- disordered RuO2 layer on Ru(0001), with 3.8 OH per nm² (a model of ruthenium's native oxide) versus amorphous SiO2 with 4.1 OH per nm², initial uptake of tricarbonyl(trimethylenemethane)ruthenium after the inhibitor aniline (100 Pa; a layer with a one-molecule gap in each cell wherever it stays), precursor at 10 Pa: transition-state theory on r2SCAN+rVV10 (no better than guessing on published processes) (remark: this method missed its lab check on sticking probabilities; first steps on ideal surfaces, not a film's selectivity; one patch of a glass that a learned potential made; the limits are for a further step that takes 1 s or no time; the reference surface relaxed to a lower form; the slab has a lower form; this approach missed its lab check on selectivity; uptake on oxidised Ru is rough) lower limit of log10 of the uptake rate on oxidised Ru over that on SiO2 (250 °C) -3.7, lower limit of log10 of the uptake rate on oxidised Ru over that on SiO2 (350 °C) -3.0, upper limit of log10 of the uptake rate on oxidised Ru over that on SiO2 (250 °C) -2.2, upper limit of log10 of the uptake rate on oxidised Ru over that on SiO2 (350 °C) 0.3